First-principles data

[r²SCAN] BaRu2O8 (C2/m, monoclinic): unsigned quadrupole coupling constant (QCC) of Ru = 75.4 MHz, highest Ru NQR frequency = 21.5 MHz
[r²SCAN+U] CrMoO4 (Cmmm, orthorhombic): unsigned quadrupole coupling constant (QCC) of Mo = 1.73 MHz, highest Mo NQR frequency = 0.495 MHz